[DFT-HSE06] cubic Mn1 Rh1 Te1 in F-43m, no. 216: magnetic moment per atom = 1.4 μB per atom